| Formula | Space group | Theory | Remark | E_mix (ref. Zr3Ti3GaSb2 and Zr3Ti3GaBi2, both P-62m) [meV per atom] |
|---|---|---|---|---|
| Zr3Ti3GaBiSb | P-6, No. 174 | AM05 | doubtful: it includes the strain energy of another functional's geometry | 1.672 |